When Cu₂Cs₄PSb (No. 38) is calculated with GGA-PBEsol (remark: without LO-TO splitting), the highest zone-center phonon is 363 cm⁻¹.